DFT results

SrPtAuAl5 (Imm2) | r²SCAN | energy of formation -0.70 eV per atom
Sn3GeRuP4 (P1) | MS-PBEl (remark: doubtful: it includes the strain energy of another functional's geometry) | energy of formation -0.12 eV per atom
Fe3PdPt3Ni2 (Cm) | SevenNet-0 (machine-learned potential) | energy of formation -0.14 eV per atom
VFe2C (Pna21) | rev-vdW-DF2 (remark: doubtful: it includes the strain energy of another functional's geometry) | energy of formation -0.18 eV per atom
K3NaAg2SbBi (Pm) | r²SCAN | energy of formation -0.44 eV per atom
Y3AuZn2Ga3 (P-62m) | MACE-MPA-0 (machine-learned potential) | energy of formation -0.60 eV per atom
Pt6Ir4AlCo (Amm2) | r²SCAN+rVV10 (remark: not the ground state; doubtful: it includes the strain energy of another functional's geometry) | energy of formation -0.11 eV per atom
PdAgS4 (P2/c) | N12 (remark: doubtful: it includes the strain energy of another functional's geometry) | energy of formation 0.02 eV per atom
Ta5Mn4Rh (P4/mmm) | MACE-MPA-0 (machine-learned potential) | energy of formation -0.29 eV per atom
AgGaS2O8 (C2/m) | SevenNet-l3i5 (machine-learned potential) | energy of formation -1.28 eV per atom
TiNb3Mo4 (Pmmm) | HSE | energy of formation -0.09 eV per atom
GaNbO4 (gallium orthoniobate) (C2/m) | HSE | energy of formation -2.49 eV per atom